rutile GeO<sub>2</sub>, (001) face, 7.2 Å film / HSE06@PBE / ionization potential 8.33 eV
ordered Hf<sub>0.25</sub>Ti<sub>0.75</sub> (No. 123), (110) face, 6.4 Å film / r2SCAN+SOC / electronic DOS in a window of about ±0.2 eV centered on the Fermi energy 2.070 states/eV per atom
Ge1 Li4 O1 S3 (No. 36) / SevenNet-0+D3(BJ) (machine-learned potential) (remark: doubtful: the cell and its end members may not have kept one structure) / formation energy referenced to the Cmcm phases of Li<sub>4</sub>GeO<sub>4</sub> and Li<sub>4</sub>GeS<sub>4</sub> 54.00 meV/atom
ordered Sn<sub>0.5</sub>Ge<sub>0.5</sub>S<sub>0.5</sub>Se<sub>1.5</sub> (No. 6), neutral selenium vacancy (site 2 of 6), 24-atom cell / PBE+D3(BJ) / average outward displacement of the defect's nearest neighbors 0.009 angstrom / maximum change in position of a host atom 0.587 angstrom
gamma′-Cu<sub>3</sub>Al, (100) face, 4.2 Å film / DFT (PBE) / surface energy 1.25 J m⁻²
Bi1 P1 (No. 160), (11-20) face, 6.1 Å film / SCAN / ionization potential 4.77 eV
As1 Cd1 P1 Sn1 (No. 160), (11-20) face, 6.4 Å film / DFT (PBEsol) / surface energy 0.51 J m⁻²
CsLiCrO4 (F-43m), (110) surface, 8.7 Å film / PET-OMAD-S (machine-learned potential) / surface energy 0.32 J m⁻²
Ir2AlSi2 (P-3m1), (10-10) surface, 3.6 Å film / PET-OMat-S (machine-learned potential) / surface energy 1.83 J m⁻²
Cs2CuF6 (Fm-3m) / r2SCAN meta-GGA / maximum site-projected spin moment 0.572 μB
2H-SiC, neutral carbon antisite on the silicon site, under -0.75% of biaxial strain in the (0001) plane, 36-atom cell / DFT (PBE) / calculated widest band gap in the vicinity of the Fermi level 2.246 eV / calculated HOMO-LUMO energy gap ΔE<sub>HL</sub> 2.246 eV; vs expt.: undoped SiC (2H, P63mc): band gap = 3.3 eV (indirect)
rutile VO2 (P42/mnm), (100) surface, 6.8 Å film / DFT (PBE) / electronic DOS in a window of about ±0.2 eV centered on the Fermi energy 0.838 states/eV per atom
ordered Hf<sub>0.8</sub>Ti<sub>0.2</sub>N (No. 139) / r2SCAN meta-GGA / electronic DOS in a window of about ±0.2 eV centered on the Fermi energy 0.344 states/eV per atom
Br3 Cs1 Mg1 (No. 166) / SevenNet-0 (machine-learned potential) / bulk modulus K 16 GPa
Hf5SiN8 (F-43m), neutral Si-on-N antisite (next to 4 Hf), 28-atom cell, from the pure elements / DFT-LDA (remark: doubtful: it includes the strain energy of another functional's geometry) / ΔE<sub>f</sub> 4.59 eV
ordered Mg<sub>0.5</sub>Zn<sub>0.5</sub>I<sub>2</sub> (No. 10), sheet, 1 layer / r2SCAN+D3(BJ) / hole effective mass m<sub>h</sub>* harmonically averaged over directions 0.521 m₀
Cs1 K1 Se1 (No. 216), (110) face, 8.5 Å film / SevenNet-0 (machine-learned potential) / surface energy 0.16 J m⁻²
Ni1 Te2 Zn1 (No. 164), (10-10) face, 7.3 Å film / DFT (PBEsol) / electronic DOS in a window of about ±0.2 eV centered on the Fermi energy 0.473 states/eV per atom
Si5 Sn1 (No. 156), neutral silicon vacancy (site 2 of 5), 24-atom cell, Sn-rich / DFT (PBEsol) (remark: doubtful) / ΔE<sub>f</sub> 2.89 eV
C1 Ge4 Si5 (No. 160), (11-20) face, 5.6 Å film / r2SCAN meta-GGA / WF 4.92 eV
As1 Bi1 Se1 Te2, sheet / rVV10 (remark: doubtful) / ionization potential 5.63 eV
ordered Cd<sub>0.75</sub>Zn<sub>0.25</sub>S<sub>0.5</sub>Se<sub>0.5</sub> (No. 8), (010) face, 4.1 Å film / DFT-LDA / EA 3.58 eV
C1 Hf1 N2 Zr2 (No. 156), neutral zirconium vacancy (next to 3 C and 3 N), 24-atom cell / DFT (PBEsol) / electronic DOS in a window of about ±0.4 eV centered on the Fermi energy 0.180 states/eV per atom
Ge1 O4 Zr1 (No. 31) / MACE-MPA-0 (machine-learned potential) / highest zone-center phonon frequency of the computed cell 926.1 cm⁻¹
Ga2TeSe (P63mc), sheet, 4 layers / HSE06@PBE (remark: doubtful) / EA 3.57 eV
AlN (F-43m), (110) surface, 4.6 Å film / r2SCAN meta-GGA / EA 3.22 eV; vs expt.: AlN (P63mc): electron affinity = 1.9 eV
ordered AlP<sub>0.5</sub>As<sub>0.5</sub> (No. 160), substitutional tin on the arsenic site, under +1.2% of biaxial strain in the (0001) plane ({111} on the underlying cubic axes), 1 in 7 / DFT (PBEsol) / ΔE<sub>sub</sub> 2.48 eV
In2 Te5 (No. 36), sheet, 1 layer / HSE06@PBE / EA 3.69 eV
α-quartz SiO<sub>2</sub>, (0001) face, 10.9 Å film / DFT (PBEsol) / EA 4.62 eV; vs expt.: SiO2 (phase not stated): electron affinity = 0.9 eV
Cd1 Se3 Zn2 (No. 156), neutral cadmium vacancy, 24-atom cell / DFT (PBEsol) (remark: doubtful: the moment doesn't fit the electron count, so bands are partly filled on this k-mesh) / total magnetic moment per cell 0.778 μB / maximum site-projected spin moment 0.172 μB
A15 V<sub>3</sub>Co / DFT (PBE) / electronic DOS in a window of about ±0.4 eV centered on the Fermi energy 0.975 states/eV per atom
ordered Mg<sub>0.5</sub>Zn<sub>0.5</sub>S<sub>0.75</sub>Se<sub>0.25</sub> (No. 156), (11-20) face, 9.9 Å film / r2SCAN meta-GGA / EA 3.07 eV